DFT results

Q: What does LAK give for a nanosheet of PbBi2Te4?
A: The ionization potential is 5.6 eV.

Q: What does DFT (LDA) give for a nanosheet of ZnPbO2 (remark: doubtful)?
A: The ionization potential is 4.2 eV.

Q: What does SCAN give for a nanosheet of tungsten disulphide?
A: The ionization potential is 5.9 eV.

Q: What does DFT-PBEsol give for a nanosheet of molybdenum(IV) selenide (uniaxially strained in-plane by +1.2%, normal to a shortest lattice vector)?
A: The ionization potential is 5.4 eV.